Simulation summary

## step with initial state cyclo[C(CH₃)(O)CHCHCHCHCH]* and final state CH₃C(O)CHCHCHCHCH* on Mo (110)
rev-vdW-DF2 results
breaking C–C bond length in the transition state: 2.02 Å
ν_imag of the transition state (magnitude, slab frozen): 280 cm⁻¹
net Bader charge of the adsorbate at the transition state: -1.75 e
ZPVE correction to the forward barrier height: -0.07 eV

## CCCO* → C2* + CO* on Ru(10-15)
rev-vdW-DF2 results
breaking C–C bond length in the transition state: 1.74 Å
ν_imag of the transition state (magnitude, slab frozen): 457 cm⁻¹
net Bader charge of the adsorbate at the transition state: -1.00 e
ZPVE correction to the forward barrier height: -0.05 eV

## step with initial state cyclo[CH(O)CHCHCHCH]* and final state CHCHCHCHCHO* on Rh (111)
rev-vdW-DF2 results
breaking C–C bond length in the transition state: 2.02 Å
ν_imag of the transition state (magnitude, slab frozen): 445 cm⁻¹
net Bader charge of the adsorbate at the transition state: -0.51 e
ZPVE correction to the forward barrier height: -0.07 eV